Simulation summary

When the neutral V_Zn defect (site 1 of 2) in Hg3Zn2Se5 [Cm] (30-atom cell, from the pure elements) is calculated with GGA-PBEsol (remark: doubtful), the formation energy is 2.61 eV.

When the neutral V_Rh defect (11-fold site) in SrRh6As4 [P-6m2] (33-atom cell, from the pure elements) is calculated with GGA-PBEsol, the formation energy is 1.22 eV.

When the neutral V_N defect (site 1 of 4) in Al3N2As [P3m1] (48-atom cell, from the pure elements) is calculated with r2SCAN meta-GGA, the formation energy is 3.77 eV.

When the neutral Bi_Ag defect (site 2 of 3) in Ca4Ag3Bi8 [P-4m2] (30-atom cell, from the pure elements) is calculated with GGA-PBEsol (remark: doubtful), the formation energy is 0.42 eV.